First-principles data

[PBEsol (partly with r2SCAN force constants) + T-matrix and Boltzmann transport] beta-trisilicon tetranitride [P63/m], substitutional Li on the Si site, charge state -3, free-carrier scattering neglected, defect concentration 1 × 10²⁰ cm⁻³, directionally averaged (remark: the same calculation in r2SCAN missed its lab check on dopants that give free carriers; the defect's scattering is probably a little low; this method makes the pure crystal's conductivity far too high): lattice thermal conductivity (LTC) at T = 200 K = 120 W/m-K, lattice thermal conductivity (LTC) at T = 400 K = 65.0 W/m-K, lattice thermal conductivity (LTC) at T = 600 K = 45.6 W/m-K
[HISS] O vacancy in the vicinity of the a-InGa3Zn2O8/a-HfO2 interface, 0.7 Å into the amorphous InGa3Zn2O8 from interface 1, total charge 0, reaction: the O vacancy + H2 → 2 H on its cations (remark: one path at one site in one model; an end point may not be fully relaxed; may include a change elsewhere in the stack; not checked against measurements): forward activation energy = 1.56 eV
[DFT (r2SCAN)] tin-doped R3m InGaZnO4 with a dopant concentration of 3.1×10²¹ cm⁻³ (25% of the zinc sites), Ga and Zn occupying separate layers, ordered neutral dopants, lattice vectors from the r2SCAN-relaxed undoped crystal (remark: not checked against measurements): mean normal strain (ε_xx + ε_yy + ε_zz)/3 on freeing the cell = 1.318 %, lattice strain parallel to c on releasing the cell constraint = 2.855 %, basal-plane strain upon cell relaxation = 0.549 %, linear lattice dilation per unit dopant density = 4.30 Å3, calculated strain-only band gap change ΔE_g on doping = -0.191 eV
[DFT (r2SCAN)] iridium [Fm-3m], (110)[001] shear loading, all other σ_ij = 0 (remark: past the first instability in r2SCAN): volumetric strain at a shear strain of 14% = 2.1 %, volumetric strain at a shear strain of 17.5% = 3.3 %, volumetric strain at a shear strain of 21% = 4.7 %, volumetric strain at a shear strain of 24.5% = 6.2 %, volumetric strain at a shear strain of 26.2% = 7.0 %, volumetric strain at a shear strain of 28% = 7.8 %
[HSE06 on r2SCAN geometries] SiGe (F-43m) with Sn on 3.12% of the Si sites (7.3×10²⁰ cm⁻³), ordered alloy, periodic array of neutral dopants, at the undoped r2SCAN lattice, no spin-orbit coupling (remark: this method missed its lab check): calculated doping-induced band gap change between the host-like band edges = -0.036 eV
[r2SCAN+rVV10] α-cristobalite SiO2(101) surface with 2.4 OSi(CH3)3 and 2.4 OH groups per nm², C atom (in C4F6; bonded to 2 F and C, and to C of the surface) of reacted hexafluorobutadiene (turned into C5H3F6 (with CH3 from the slab, on Si)), surface concentration Γ = 0.61 nm⁻² (remark: one of several forms of this termination; other products may be lower): d(C–F) = 1.38 Å, d_C-C = 1.53 Å, C–C(surface) bond distance = 1.50 Å, vertical distance above the highest heavy atom of the adsorbate-free surface = -0.8 Å
[scalar-relativistic ωB97M-V] He–Li pair (neutral atoms, isolated), classical trajectories on the repulsive branch of the lowest potential curve found, at the stated c.m. energy (remark: not checked against measurements): diffusion cross section at 100 eV = 0.462 Å², diffusion cross section at 300 eV = 0.137 Å², diffusion cross section at 1000 eV = 0.0290 Å²
[DD-PBE0 on HSE06 geometries] monoclinic zirconium oxide, substitutional Cu on the Zr site, charge 0, spin 1/2, about C1 symmetry, nucleus: Zr with 7 O at 2.05 to 2.28 Å, 2.11 Å from the atom with the most spin: Voronoi spin population of the atom = -0.009 electrons
[ωB97M-V//ωB97X-D3(BJ)] the gas-phase dissociative ionization e⁻ + In(NMe2)3 → In(NMe2)2⁺ + NMe2 + 2 e⁻ (remark: not checked against measurements; a ground state's spin is unsure): thermodynamic threshold energy at 0 K = 8.74 eV
[scalar-relativistic r2SCAN] an isolated pair of neutral P and Nb atoms, lowest electronic state found, spin-unrestricted: expectation value of S² at a separation of 0.2 Å = 0.00, expectation value of S² at a separation of 0.25 Å = 2.00, expectation value of S² at a separation of 0.3 Å = 2.00, expectation value of S² at a separation of 0.35 Å = 2.00, expectation value of S² at a separation of 0.4 Å = 2.00, expectation value of S² at a separation of 0.45 Å = 0.00
[DFT (r2SCAN)] Ru2Al3 [I4/mmm], N trapped at a vacancy of Ru, N next to 5 Al (remark: not checked against measurements): binding energy E_b between the vacancy and the N interstitial (zero-point vibrations omitted, positive if binding is favourable) = 1.11 eV, ZPE-corrected binding energy of interstitial nitrogen to the vacancy (positive for attraction) = 1.12 eV
[DFT (r2SCAN)] a-GaZnO (Ga:Zn = 1:5), Zn atom (bonded to 4 O at 1.93 to 2.04 Å) (the lower in coupling of 2 such), defect-free, melt-quenched sample 2 (remark: such values missed their lab check; a learned potential made the glass): C_Q(⁶⁷Zn) = 9.6 MHz, quadrupolar asymmetry parameter η_Q = 0.25
[LC-ωPBE-D3(BJ)/SMD//B3LYP-D4] aqueous oxidation of the Si-Si bond of SiH2(OH)-SiH2PH2 (a cluster model of phosphorus-doped silicon) by peracetic acid, stepwise oxidative pathway, 1 M etchant, 3 added explicit waters (remark: this method missed its lab check): Gibbs free energy of activation ΔG‡ at 25 °C for the greatest climb from the reactants or any previously reached minimum = 100.0 kJ mol⁻¹, log10 of the per-bond transition state theory rate in s⁻¹ at 25 °C in 1 M etchant = -4.7
[DFT (r2SCAN)] N on O's site in amorphous InGaZnO4 of low density (4.75 g/cm³), at an O site originally bonded to Ga at 1.82 Å, In at 2.15 Å, In at 2.16 Å (remark: a learned potential made the glass; not checked against measurements, and a related check on crystals missed; the RPA puts such levels lower in energy; one site in one model): E_c − ε(−/+) = 1.09 eV
[optB88-vdW//rev-vdW-DF2] the reaction Rh(CH2CHCH2)3* → Rh(CH2CHCH2)2* + CH2CHCH2* on Rh(211) (remark: the same calculation in rev-vdW-DF2 missed its lab check; it probably has a faster way to split; DFT didn't follow the whole path): activation energy from the adsorbed reactant = 0.19 eV, energy of the activated complex relative to the reactant in the gas phase = -3.97 eV
[ωB97M-V/SMD//B3LYP-D4 with no outer waters] aqueous [B(C6H6O7)(OH)(H2O)], tetrahedral, singlet, ligand bound by 1 alcohol O and 1 carboxyl O, protonated at carboxyl O ×2; ligand, in any protonation state: citrate: HOMO energy = -10.483 eV, LUMO energy (may be a diffuse state) = 0.648 eV, gas-to-solution transfer energy (continuum solvent model) = -142.1 kJ mol⁻¹, molecular electric dipole moment = 10.62 D
[DFT (r2SCAN)] monoclinic hafnium dioxide, interstitial B atom, total spin moment of 0 μB in the +3 charge state and 1 μB in the +2 charge state, with a metastable structure in the +2 charge state (remark: one charge is never the lowest (negative U); such energies were too low in their lab check): vertical absorption energy for exciting an electron from the defect at charge +2 to the conduction band = 1.43 eV
[HSE06 on r2SCAN geometries] a-GaZnO (Ga:Zn = 1:1), O atom (bonded to 1 Ga and 2 Zn; 2.70 Å from the defect) at an O vacancy (charge 0; the missing O was bonded to 1 Ga and 2 Zn; nearest metals Ga at 1.4 Å, Zn at 1.6 Å, Zn at 2.2 Å, Ga at 3.1 Å and Ga at 3.5 Å) (remark: such values missed their lab check; a learned potential made the glass): oxygen-17 quadrupolar coupling C_Q = 4.98 MHz
[ωB97M-V/C-PCM//B3LYP-D4] the aqueous oxidation of the Si-C bond of SiF3-CH3 (a cluster model of a low-k organosilicate) by H2O2, 3 further explicit waters, etchant at 1 mol/L, multistep oxidation (remark: this method missed its lab check; probably too high, as this functional overestimates saddles with a long O-O bond): Gibbs energy of the second transition state relative to the separated reactants (C-O forms, Si-C breaks and O-O breaks, 25 °C) = 142.0 kJ/mol
[B2GP-PLYP-D3(BJ)//ωB97X-D3(BJ)] gaseous Fe(NO), name: nitrosyliron (remark: not checked against measurements): VDE (anion) = 1.30 eV
[ωB97M-V/C-PCM//B3LYP-D4] formation of Si(OH)(NH2)3 and SiF3(OH) from Si(NH2)3(OSiF3) and H2O in aqueous solution, 1 M undissociated species in pure water, implicit solvent only (remark: checked against only a few measurements): free energy of reaction ΔG_r (T = 25 °C) = 10.2 kJ mol⁻¹
[RPBE on r2SCAN+rVV10 geometries] single Ni adatom on free-standing monolayer h-BN with one B monovacancy under 2% biaxial tensile strain (remark: not checked against measurements; leaving the opening costs more): through-sheet diffusion barrier from where the atom lands = 0.83 eV
[rev-vdW-DF2] CH3C(O)CHC(CH2)O on a NiSi(010) surface terminated by both Ni and Si atoms (indexed with b < a < c): Bader charge on the adsorbate (net) = -1.94 e, ΔΦ_ads at an area of 1.16 nm² per adsorbate = -0.67 eV, highest harmonic wavenumber of the adsorbate = 3082 cm⁻¹
[hybrid DFT (HSE06)] ferroelectric LiNbO3 [R3c], Hf on Nb's site: minimum Hf–O interatomic distance in charge state +3 = 1.93 Å, displacement of Hf from the lattice site in charge state +3 = 0.36 Å, minimum Hf–O interatomic distance in charge state -1 = 2.00 Å, displacement of Hf from the lattice site in charge state -1 = 0.05 Å
[r2SCAN+rVV10] antiparallel bilayer of CdI2-type CaCl2 on InSe sliding from AbbA BaC to AbbA CbA stacking, site letters run upward, cations lowercase and anions uppercase, layers constrained to equal in-plane lattice constants (remark: not checked against measurements): sliding barrier (out of AbbA BaC stacking) = 19.62 meV per unit cell, sliding barrier per area (out of AbbA BaC stacking) = 1.398 meV/Å², sliding barrier (out of AbbA CbA stacking) = 13.23 meV per unit cell, peak interlayer shear stress (out of AbbA BaC stacking) = 286 MPa
[LC-ωPBE-D3(BJ)/SMD//B3LYP-D4] the aqueous cleavage of the Si-F bond of Si(OH)F2-F by water (helped by HF), 3 further explicit waters, etchant at 1 mol/L, an alternative to the lowest path found, associative path (remark: this method missed its lab check): Gibbs free energy of activation ΔG‡ at 25 °C for the greatest climb from the reactants or any previously reached minimum = 64.0 kJ mol⁻¹
[DFT (PBEsol)] bare AlN(10-10), band of the Al-O stretch of O bonded to Al and Mo (mixed with the Mo-O stretch of O bonded to Al and Mo; motion of the slab's own bonds; one mode per cell) at the reacting site after the step MoO2Cl2 → MoO2Cl* + Cl*, in-plane cell area of 0.9 nm² (remark: not checked against measurements; the product may have lower forms; rough, from few k-points): IR intensity per cell summed over both in-plane directions = 2.0 km/mol
[ωB97X-D3(BJ)] the gas-phase ligand exchange RhCl3 + Si2H6 → RhHCl2 + SiH3SiH2Cl (remark: a ground state's spin is unsure): R_Rh–Cl (reacting bond in reactant 1) = 2.16 Å, Rh–Cl Mayer bond order in the first reactant (reacting bond) = 1.09, net charge on the Rh atom in reactant 1 by Hirshfeld partitioning = 0.47 e
[PBEsol + transition-state theory with r2SCAN vibrations] V_Ta on Ta2Si(211) (CuAl2 prototype, Si termination), surface atoms displaced to the lowest-energy structure found in the as-cut cell (remark: the same calculation in r2SCAN missed its lab check on pure metals' adatoms; a lower path may exist; a lower form of the defect may exist; this form of the face wouldn't be stable in equilibrium): log10 of the defect diffusion coefficient along [-111] in cm²/s at 300 °C = -41.3, base-10 logarithm of the surface mass-transport coefficient δD in cm³ s⁻¹ in the [-111] direction at 100 °C, stoichiometric material = -91.8, base-10 logarithm of the surface mass-transport coefficient δD in cm³ s⁻¹ in the [-111] direction at 300 °C, stoichiometric material = -63.2, base-10 logarithm of the surface mass-transport coefficient δD in cm³ s⁻¹ in the [-111] direction at 400 °C, stoichiometric material = -55.3
[DFT (PBEsol)] niobium trialuminide [I4/mmm], substitutional Co on the Al site, Al sublattice 4d, Strukturbericht D0_22 (remark: not checked against measurements): E_f − E_f,min for Co sites, Al-rich limit bounded by zero native defect formation energy = 2.34 eV, E_f − E_f,min for Co sites, Nb-rich limit bounded by zero native defect formation energy = 0.00 eV, relative formation energy of Co (most stable site = 0) at chemical potentials midway between the two limits = 0.30 eV
[a collision-limit estimate on ωB97M-V//PBE0-D3(BJ)] gas-phase reaction Mo(iPrCp)2H2 → Mo(iPrCp)H2 + iPrCp (remark: not checked against measurements; unsure, as CCSD(T) disagrees; a ground state's spin is unsure): upper bound on log10(k∞/s⁻¹) at 200 °C = -29.7, upper bound on log10(k∞/s⁻¹) at 300 °C = -20.3, upper bound on log10(k∞/s⁻¹) at 400 °C = -13.8
[DFT (PBEsol)] cubic zirconium(IV) carbide, structure optimized with r2SCAN: ⟨v_F⟩ = 6.39 ×10⁵ m/s